Calculations on D022 TaNi3 (I4/mmm) with r2SCAN yield a mean E_vac for a set of vacancies of 1.86 eV.
Calculations on B2O3 (I4/mcm) with r2SCAN yield a formation energy per atom of -2.47 eV/atom. As measured, B2O3 (phase not stated) has a formation enthalpy of -1273 kJ/mol (298 K).
Calculations on lithium molybdenum oxide (Li2Mo2O7) (Cmc2_1, no. 36) with r2SCAN+rVV10 yield a volume of 11.3 Å³/atom.
With r2SCAN, we obtain for CaMg3S4 (R-3m) a formation energy per atom of -1.85 eV/atom.
With r2SCAN+rVV10, we obtain for a (10-14) slab of sodium gallium oxide (NaGaO2) (R-3m, no. 166) an IP of 5.46 eV.
With r2SCAN, against HSE06's band edges, we obtain for interstitial Ne (Ne_i) in Be1 N2 Si1 (P4_12_12, no. 92) an EC − ED of 5.38 eV and a deepest defect transition level, from the nearer of the VBM and CBM of 1.01 eV.
Calculations on a (10-10) slab of gold rhenium nitride (AuReN2) (P6_3/mmc, no. 194) with r2SCAN yield an electron work function of 6.00 eV.
Calculations on As1 O5 Ta1 (C2, no. 5) with r2SCAN yield a theoretical direct band gap of 4.04 eV.
With r2SCAN, we obtain for the intermetallic La3Mg3Ni2Cu(20-21) surface (P-62m, no. 189) (no spin) a specific surface energy of 0.96 J m⁻².
Calculations on the ordered RhIn0.5Ga0.5(110) surface (Fm-3m, no. 225) with r2SCAN+rVV10 yield a specific surface energy of 1.44 J m⁻².
With r2SCAN+rVV10, we obtain for scandium chromium telluride (ScCr5Te9) (P6_322, no. 182) a bulk modulus B of 58 GPa.
Calculations on a (201) slab of tin telluride (SnTe3) (P4/mmm, no. 123) with r2SCAN+rVV10 (remark: perhaps lowered by a distortion) yield a specific surface energy of 0.34 J m⁻².
With r2SCAN, we obtain for B4 Ba1 H1 N5 (P2_1/c, no. 14) an elongation of the crystal's equilibrium form of 2.48, a degree of flatness of the equilibrium particle shape of 1.46, a proportion of the equilibrium particle surface occupied by the dominant facet type of 31 %, a mean specific surface energy of the Wulff polyhedron of 0.57 J m⁻², an energy of formation of a 5 nm nanocrystal of -1.128 eV/atom and a sphericity Ψ of the equilibrium particle shape of 0.74.
Calculations on palladium hafnium titanium oxide (PdHf8Ti15O48) (Cm, no. 8) with r2SCAN yield a density of 6.08 g cm⁻³, an energy above the lowest-energy combination of other phases of 52 meV atom⁻¹ and an E_coh per atom of 6.95 eV/atom.
Calculations on In5 O18 Sc3 Sn2 Zn2 (P-1, no. 2) with r2SCAN yield a theoretical electronic band gap of 2.36 eV.
With r2SCAN+U+rVV10, we obtain for iron oxide (Fe3O4) (R-3m, no. 166) a formation energy per atom of -1.56 eV/atom. Measurements on Fe3O4 (magnetite, α, Fd-3m) find a formation enthalpy of -1118.4 kJ/mol (298 K).